Computed values

formula & space group & method & near-Fermi-level density of states (DOS, window half-width ≈ 0.2 eV) [states/eV per atom] \\
\hline
Pd$_2$AuAg$_2$In$_2$ & C2/m & GGA-PBEsol & 0.326 \\